First-principles data

CdAg2GeTe4 (space group I-4), light: sun, lifetime: 1, gap: HSE06, bands: hse06
functional: a photovoltaic cell's simulation (drift-diffusion, with HSE06's gap and carriers and r2SCAN's spectrum)
solar cell efficiency: 2.6 %
Voc (solar illumination): 0.13 V
Jsc/Pin under sunlight: 455 mA/W
FF (solar illumination): 44 %

NbThC2 (space group R-3m)
functional: derived from the RPA on the volume (on r2SCAN's orbitals)
density calculated in the random-phase approximation: 9.94 g/cm³

Fe2CaSi2 (space group I4/mmm)
functional: r2SCAN meta-GGA
heat of formation: -0.35 eV atom⁻¹

Mg2Ir6B (space group Fm-3m), (110) surface
functional: r2SCAN meta-GGA
surface formation energy: 2.23 J/m²